LAK predicts that Y2Ir3Si5 in Ibam (r2SCAN structure, axes c < a < b) has a ballistic-limit conductance per cross-sectional area, current crossing the (001) plane of 0.293 ×10¹⁵ S/m², a ballistic-limit conductance per cross-sectional area, current crossing the (100) plane of 0.221 ×10¹⁵ S/m², a ballistic-limit conductance per cross-sectional area, current crossing the (010) plane of 0.239 ×10¹⁵ S/m², a ballistic-limit conductance per cross-sectional area, current crossing the (110) plane of 0.240 ×10¹⁵ S/m², a ballistic-limit conductance per cross-sectional area, current crossing the (101) plane of 0.280 ×10¹⁵ S/m² and a ballistic-limit conductance per cross-sectional area, current crossing the (011) plane of 0.284 ×10¹⁵ S/m².
LAK gives PdMg₂La in Cmcm (r2SCAN-relaxed structure, a < c < b) a ballistic-limit conductance per cross-sectional area, current crossing the (001) plane of 0.313 ×10¹⁵ S/m², a ballistic-limit conductance per cross-sectional area, current crossing the (100) plane of 0.440 ×10¹⁵ S/m², a ballistic-limit conductance per cross-sectional area, current crossing the (010) plane of 0.196 ×10¹⁵ S/m², a ballistic-limit conductance per cross-sectional area, current crossing the (110) plane of 0.414 ×10¹⁵ S/m², a ballistic-limit conductance per cross-sectional area, current crossing the (101) plane of 0.419 ×10¹⁵ S/m² and a ballistic-limit conductance per cross-sectional area, current crossing the (011) plane of 0.284 ×10¹⁵ S/m².
HSE gives Co₂YSi₂ in I4/mmm (structure optimized with r2SCAN) a ballistic-limit conductance per cross-sectional area, current crossing the (001) plane of 0.619 ×10¹⁵ S/m², a ballistic-limit conductance per cross-sectional area, current crossing the (100) plane of 0.381 ×10¹⁵ S/m², a ballistic-limit conductance per cross-sectional area, current crossing the (110) plane of 0.365 ×10¹⁵ S/m², a ballistic-limit conductance per cross-sectional area, current crossing the (101) plane of 0.425 ×10¹⁵ S/m² and a ballistic-limit conductance per cross-sectional area, current crossing the (111) plane of 0.392 ×10¹⁵ S/m².
r2SCAN with spin–orbit coupling predicts that BaCu2P4 in Fddd (r2SCAN structure, axes a < b < c) has a ballistic-limit conductance per cross-sectional area, current crossing the (111) plane of 0.0759 ×10¹⁵ S/m².
r²SCAN gives Ga₂NiY in Cmcm (r2SCAN-relaxed structure, a < c < b) a ballistic-limit conductance per cross-sectional area, current crossing the (111) plane of 0.487 ×10¹⁵ S/m².
HSE predicts that Ga₅Ca₃ in Cmcm (r2SCAN-optimized geometry with lattice parameters a < b < c) has a ballistic-limit conductance per cross-sectional area, current crossing the (111) plane of 0.311 ×10¹⁵ S/m².
r2SCAN with spin–orbit coupling predicts that Rh₃Hf in Pm-3m (structure optimized with r2SCAN) has a ballistic-limit conductance per cross-sectional area, current crossing the (001) plane of 0.985 ×10¹⁵ S/m², a ballistic-limit conductance per cross-sectional area, current crossing the (110) plane of 0.991 ×10¹⁵ S/m² and a ballistic-limit conductance per cross-sectional area, current crossing the (111) plane of 1.02 ×10¹⁵ S/m².
HSE gives InAu₅K₃ in Imma (r2SCAN-relaxed structure, a < c < b) a ballistic-limit conductance per cross-sectional area, current crossing the (111) plane of 0.215 ×10¹⁵ S/m².
HSE predicts that K₄P₃ in Cmcm (r2SCAN-optimized geometry with lattice parameters a < b < c) (remark: without dispersion, so weakly bound layers or chains may lie too far apart) has a ballistic-limit conductance per cross-sectional area, current crossing the (001) plane of 0.0512 ×10¹⁵ S/m², a ballistic-limit conductance per cross-sectional area, current crossing the (100) plane of 0.184 ×10¹⁵ S/m², a ballistic-limit conductance per cross-sectional area, current crossing the (010) plane of 0.0186 ×10¹⁵ S/m², a ballistic-limit conductance per cross-sectional area, current crossing the (110) plane of 0.168 ×10¹⁵ S/m², a ballistic-limit conductance per cross-sectional area, current crossing the (101) plane of 0.174 ×10¹⁵ S/m² and a ballistic-limit conductance per cross-sectional area, current crossing the (011) plane of 0.0333 ×10¹⁵ S/m².
GGA-PBEsol predicts that tetragonal tin monophosphide (structure optimized with r2SCAN) has a ballistic-limit conductance per cross-sectional area, current crossing the (001) plane of 0.235 ×10¹⁵ S/m², a ballistic-limit conductance per cross-sectional area, current crossing the (100) plane of 0.782 ×10¹⁵ S/m², a ballistic-limit conductance per cross-sectional area, current crossing the (110) plane of 0.675 ×10¹⁵ S/m², a ballistic-limit conductance per cross-sectional area, current crossing the (101) plane of 0.666 ×10¹⁵ S/m² and a ballistic-limit conductance per cross-sectional area, current crossing the (111) plane of 0.632 ×10¹⁵ S/m².
GGA-PBEsol gives Ca₂LiSi₃ in Pnnm (relaxed using the r2SCAN functional, c the shortest axis and b the longest) a ballistic-limit conductance per cross-sectional area, current crossing the (111) plane of 0.268 ×10¹⁵ S/m².
GGA-PBEsol gives Os₂SrP₂ in I4/mmm (structure optimized with r2SCAN) a ballistic-limit conductance per cross-sectional area, current crossing the (001) plane of 0.310 ×10¹⁵ S/m², a ballistic-limit conductance per cross-sectional area, current crossing the (100) plane of 0.392 ×10¹⁵ S/m², a ballistic-limit conductance per cross-sectional area, current crossing the (110) plane of 0.372 ×10¹⁵ S/m², a ballistic-limit conductance per cross-sectional area, current crossing the (101) plane of 0.389 ×10¹⁵ S/m² and a ballistic-limit conductance per cross-sectional area, current crossing the (111) plane of 0.369 ×10¹⁵ S/m².
r2SCAN with spin–orbit coupling predicts that Al₃Cu₂ in P-3m1 (remark: not checked against measurements) has a ballistic-limit conductance per cross-sectional area, current crossing the (0001) plane of 0.540 ×10¹⁵ S/m², a ballistic-limit conductance per cross-sectional area, current crossing the (10-10) plane of 0.561 ×10¹⁵ S/m², a ballistic-limit conductance per cross-sectional area, current crossing the (11-20) plane of 0.554 ×10¹⁵ S/m², a ballistic-limit conductance per cross-sectional area, current crossing the (10-11) plane of 0.554 ×10¹⁵ S/m² and a direction-averaged specific Sharvin conductance of 0.537 ×10¹⁵ S/m².
r2SCAN with spin–orbit coupling predicts that nickeline (nickel arsenide) in P6₃/mmc (remark: not checked against measurements; the lattice has imaginary phonons at 295 K in one or more functionals) has a ballistic-limit conductance per cross-sectional area, current crossing the (0001) plane of 0.986 ×10¹⁵ S/m², a ballistic-limit conductance per cross-sectional area, current crossing the (10-10) plane of 0.852 ×10¹⁵ S/m², a ballistic-limit conductance per cross-sectional area, current crossing the (11-20) plane of 0.879 ×10¹⁵ S/m², a ballistic-limit conductance per cross-sectional area, current crossing the (10-11) plane of 0.872 ×10¹⁵ S/m² and a direction-averaged specific Sharvin conductance of 0.878 ×10¹⁵ S/m².
LAK gives AlPt₂ in Pmma (r²SCAN geometry, b < c < a setting) a ballistic-limit conductance per cross-sectional area, current crossing the (111) plane of 0.155 ×10¹⁵ S/m².
r2SCAN with spin–orbit coupling gives SnNi₄Lu in F-43m (structure optimized with r2SCAN) a ballistic-limit conductance per cross-sectional area, current crossing the (001) plane of 0.450 ×10¹⁵ S/m², a ballistic-limit conductance per cross-sectional area, current crossing the (110) plane of 0.477 ×10¹⁵ S/m² and a ballistic-limit conductance per cross-sectional area, current crossing the (111) plane of 0.485 ×10¹⁵ S/m².
HSE predicts that NiTiAs in Pnma (r2SCAN-relaxed structure, b < a < c) has a ballistic-limit conductance per cross-sectional area, current crossing the (111) plane of 0.313 ×10¹⁵ S/m².
r2SCAN with spin–orbit coupling gives RhHfGe in Pnma (r2SCAN-relaxed structure, b < a < c) a ballistic-limit conductance per cross-sectional area, current crossing the (111) plane of 0.437 ×10¹⁵ S/m².
HSE predicts that MgLaSi₂ in I4₁/amd (structure optimized with r2SCAN) has a ballistic-limit conductance per cross-sectional area, current crossing the (001) plane of 0.132 ×10¹⁵ S/m², a ballistic-limit conductance per cross-sectional area, current crossing the (100) plane of 0.250 ×10¹⁵ S/m², a ballistic-limit conductance per cross-sectional area, current crossing the (110) plane of 0.250 ×10¹⁵ S/m², a ballistic-limit conductance per cross-sectional area, current crossing the (101) plane of 0.251 ×10¹⁵ S/m² and a ballistic-limit conductance per cross-sectional area, current crossing the (111) plane of 0.250 ×10¹⁵ S/m².
LAK gives RhSn2 in Cmce (r2SCAN structure, axes b < c < a) a ballistic-limit conductance per cross-sectional area, current crossing the (111) plane of 0.364 ×10¹⁵ S/m².
HSE predicts that Hg₂Rb in Imma (r2SCAN-optimized geometry with lattice parameters a < b < c) has a ballistic-limit conductance per cross-sectional area, current crossing the (111) plane of 0.357 ×10¹⁵ S/m².
r²SCAN predicts that RhTaTe₄ in Pmn2₁ (r2SCAN-optimized geometry with lattice parameters a < b < c) (remark: without dispersion, so weakly bound layers or chains may lie too far apart; its Fermi surface is small, so slight doping could change this greatly) has a ballistic-limit conductance per cross-sectional area, current crossing the (111) plane of 0.0584 ×10¹⁵ S/m².
LAK gives Mn5Si3-type Zr5Si3 in P63/mcm (r2SCAN structure) a ballistic-limit conductance per cross-sectional area, current crossing the (0001) plane of 0.339 ×10¹⁵ S/m², a ballistic-limit conductance per cross-sectional area, current crossing the (10-10) plane of 0.231 ×10¹⁵ S/m², a ballistic-limit conductance per cross-sectional area, current crossing the (11-20) plane of 0.232 ×10¹⁵ S/m² and a ballistic-limit conductance per cross-sectional area, current crossing the (10-11) plane of 0.320 ×10¹⁵ S/m².
LAK predicts that rock-salt nickel hydride (structure optimized with r2SCAN) has a ballistic-limit conductance per cross-sectional area, current crossing the (001) plane of 1.10 ×10¹⁵ S/m², a ballistic-limit conductance per cross-sectional area, current crossing the (110) plane of 1.08 ×10¹⁵ S/m² and a ballistic-limit conductance per cross-sectional area, current crossing the (111) plane of 1.03 ×10¹⁵ S/m².